Calculated properties

formula & symmetry & case & theory & remark & result \\
\hline
BeMnO2 & I-42d & on the lattice of BeMgO2 & MACE-MPA-0 (machine-learned potential) & - & C44 71.75 GPa; Poisson's ratio (Hill) 0.412; longitudinal wave speed c_L in a polycrystal 7.116 km s⁻¹; speed of sound (shear waves, polycrystal) 2.758 km s⁻¹; θ_D from elastic constants 442.1 K \\
rhombohedral MoCs₃O₃H₃ & R3, No. 146 & +1% [11̄00] uniaxial strain & r2SCAN & - & atomic volume 20.6 A^3/atom \\
Nb2Mo3Se10 & Cm & at 2 GPa & GFN1-xTB (tight binding) & doubtful: the average over energy may be far from the value at the Fermi level itself, and can even change the other way & D(E) averaged from about 0.4 eV below to about 0.4 eV above E_F 0.629 states/eV per atom \\
trigonal In₃Ni₂Ag₄Au₃ & P3m1, No. 156 & - & r2SCAN & - & D(E) averaged from about 0.4 eV below to about 0.4 eV above E_F 0.470 states/eV per atom \\